formula  space group  case  functional  calculated E_g [eV]
orthorhombic YLu2Sc3Pd6  Immm  under uniaxial strain of -0.5% in the [001] direction  hybrid DFT (HSE06)  0.00